formula & symmetry & theory & result & observed \\
\hline
hexagonal Hf4SnC2Te & P-6m2 & DFT (r2SCAN) & C11 266 GPa; C12 80.3 GPa; C13 85.7 GPa; C33 289 GPa; C44 106 GPa & - \\
monoclinic Ti4Mo2Si3C3 & C2/c & DFT (r2SCAN) & plasma energy ħω_p 3.29 eV; root-mean-square Fermi velocity 3.39 ×10⁵ m/s; bulk resistivity × electron mean free path 16.7 ×10⁻¹⁶ Ω m²; minimum plasma energy ħω_p 2.56 eV; ħω_p (max) 3.67 eV; figure of merit ρλ along the optimal transport axis 14.0 ×10⁻¹⁶ Ω m² & - \\
Y3Mg3PdAu2 & P-62m & DFT (r2SCAN) & orbital-resolved DOS at E_F for Y 4d (eV⁻¹ per Y atom) 1.33; orbital-resolved DOS at E_F for Pd 4d (eV⁻¹ per Pd atom) 0.16; orbital-resolved DOS at E_F for Au 5d (eV⁻¹ per Au atom) 0.067 & - \\
tetragonal MoRu5Ga4 & P4/mmm & DFT (r2SCAN) & G 95.5 GPa; Young's modulus (Y) 253 GPa; Poisson coefficient 0.32; theoretical density 10.7 g/cm³; inverse volume compressibility 237 GPa; universal anisotropic index 0.67 & - \\
SrSnN & P4/nmm & hybrid DFT (HSE06) & computed E_gap with SO coupling 0.00 eV & - \\
tetragonal ScCo4B4 & P4_2/nmc & DFT (r2SCAN) & theoretical density 6.54 g/cm³ & - \\
cubic MgNiRhSb & F-43m & DFT (r2SCAN) & orbital-resolved DOS at E_F for Ni 3d (eV⁻¹ per Ni atom) 0.76; orbital-resolved DOS at E_F for Rh 4d (eV⁻¹ per Rh atom) 0.80; orbital-resolved DOS at E_F for Sb 5s (eV⁻¹ per Sb atom) 0.086; orbital-resolved DOS at E_F for Sb 5p (eV⁻¹ per Sb atom) 0.47 & - \\
CaIrO4 & Pc & hybrid DFT (HSE06) & max. abs. magnetic moment per Ir atom (within atomic spheres) 0.98 μ_B; max. abs. magnetic moment per O atom (within atomic spheres) 0.46 μ_B & - \\
trigonal Na2ThAs2 & P-3m1 & r2SCAN+rVV10 & ratio of bulk to shear moduli (K/G) 1.61; speed of longitudinal sound waves 4.04 km s⁻¹; shear sound velocity 2.36 km s⁻¹; average sound velocity 2.61 km s⁻¹; T_D 262 K; minimum phonon thermal conductivity 0.55 W/m·K & - \\
triclinic UTe2Br6 & P-1 & r2SCAN+rVV10 & computed energy gap 0.94 eV & - \\
tetragonal ZnFeGeO4 & P4_122 & r2SCAN+U & distance to the convex hull 28 meV/atom; theoretical density 5.75 g/cm³ & - \\
tetragonal ThFe2Si2 & I4/mmm & DFT (r2SCAN) & ΔH_f -0.54 eV/atom & - \\
Mg3Ni3PdO8 & R-3m & r2SCAN+U & mean Bader charge on magnesium atoms 1.75 e; mean Bader charge on nickel atoms 1.30 e; mean Bader charge on palladium atoms 1.38 e; mean Bader charge on oxygen atoms -1.32 e & - \\
orthorhombic AgF2 (silver difluoride) & Immm & r2SCAN+rVV10 & ΔH_f -1.29 eV/atom & AgF2 (Pbca): formation enthalpy = -354 kJ/mol (298.15 K) \\
tetragonal Hf2PdPt9 & P4/mmm & DFT (r2SCAN) & plasma energy ħω_p 4.09 eV; root-mean-square Fermi velocity 3.52 ×10⁵ m/s; bulk resistivity × electron mean free path 12.0 ×10⁻¹⁶ Ω m²; minimum plasma energy ħω_p 2.96 eV; ħω_p (max) 4.55 eV; figure of merit ρλ along the optimal transport axis 9.83 ×10⁻¹⁶ Ω m² & - \\
orthorhombic Mn5Co3 & Cmmm & DFT (r2SCAN) & absorption cross section per unit volume of a small sphere in water from 400 to 700 nm 11 μm²/μm³; absorption cross section per unit volume of a small sphere in water from 700 to 1350 nm 3.4 μm²/μm³ & - \\